Task: estimate the rev-vdW-DF2 result for NH₃ on Rh(111) in the presence of preadsorbed Cp (1.3 × 10¹⁴ cm⁻²) (in-plane cell area 1.57 nm²).
Answer: shortest N–Rh bond length between adsorbate and surface 2.14 Å and N–H bond length in the adsorbate 1.02 Å